DFT results

[r2SCAN+rVV10] one C atom on free-standing graphene with a six-atom hole (one ring) (remark: not checked against measurements; roughly relaxed, and needn't be a minimum or a saddle): ΔE vs free atom at the neck of the widest channel = -1.62 eV
[ωB97M-V/SMD//B3LYP-D4] the aqueous cleavage of the W-O bond of WO2(OH)-OWO2OH (a cluster model of WO3) by acetic acid, 3 further explicit waters, etchant at 1 mol/L, a path on which the metal first binds the new group (remark: this method missed its lab check; includes the metal's uptake of water; the metal may hold too few waters; forms with a further bridge, which can be much lower, were left out): free energy of the W–O bond-forming transition state TS1 relative to the isolated reactants at 25 °C = -26.4 kJ/mol, Gibbs free energy of the first intermediate (bond intact, new non-water ligand on the metal) relative to the separated reactants at 25 °C = -43.1 kJ/mol, relative free energy of the second transition structure (H transfer) at 25 °C, with the sum of the isolated reactants set to zero = -25.6 kJ/mol, ΔG of the second intermediate vs. separated reactants (bond intact, new ligand other than H2O on the metal, 25 °C) = -28.5 kJ/mol, relative Gibbs energy of TS3 (W-O scission, 25 °C, separated reactants = 0) = -0.7 kJ/mol
[HSE06 hybrid DFT] H interstitial near the Si(001) interface with Si4O5N2, 1.3 Å into the Si from interface 1, bonded to 1 N at charge +1, bonded to 1 Si at charge -1 (remark: one site in one model; its rebonding leaves an atom further out short of a bond; this method missed its lab check): isotropic hyperfine coupling constant A_iso of the 29Si nucleus with the most spin density, charge state 0 = -347.4 MHz
[r2SCAN meta-GGA] ruthenium [P63/mmc, #194], pair of substitutional Al and P atoms on the Ru sublattice, 96-site supercell, 3.81 Å apart, on lattice sites 3.79 Å apart, sharing 4 host neighbours: shortest phosphorus-ruthenium distance = 2.62 angstrom, displacement of P from the ideal lattice site = 0.01 angstrom
[GGA-PBEsol] substitutionally Zn-doped Σ5 (210)[001] symmetric tilt GB in fcc Cu, one Zn atom per 0.14 nm² of boundary, pulled along its normal at 0 K with the lateral lattice held, 30-site bicrystal 3.6 Å across at its narrowest with boundaries 12 Å apart, strain counted from the clean bicrystal's length, tension positive (remark: not fully relaxed): σ_n at ε = 21% = 13.2 GPa
[r2SCAN-D4//ωB97X-D3(BJ)] the reactant complex of the gas-phase abstraction Ir(EtCp)(CO)2 + O → Ir(cyclo[C(CHCH3)CHCHCHCH])(CO)2 + OH, triplet (remark: not checked against measurements): H(298 K) − ΣH(free reactants, 298 K) = -78.2 kJ/mol
[rev-vdW-DF2//r2SCAN+rVV10] bare Rh(111) following iodine adsorption, 1.3 × 10¹⁴ cm⁻² I added, reaction HI(g) → I(surface) + 1/2 H2(g), 0.75 nm² cell (remark: r2SCAN+rVV10 missed its lab check; its electronic state is in doubt; r2SCAN+rVV10's magnetism here may be an artefact): mean ΔE_rxn from zero up to this coverage = -2.26 eV
[DD-PBE0 on HSE06 geometries] wurtzite aluminum nitride, (Ti_Al–Zn_Al) defect complex, charge +1, spin 1/2, about Cs symmetry, nucleus: Zn with 4 N at 1.95 to 2.21 Å, part of the defect, 2.21 Å from the atom with the most spin: zinc-67 nuclear quadrupole coupling constant (NQCC) = 48.7 MHz, atomic spin population (Voronoi partitioning) = 0.049 electrons